DFT results

We ran PBEsol on Pb3Ge (space group C2/m) and found that its average of the 6 shortest interatomic distances from the Pb site is 3.310 angstrom.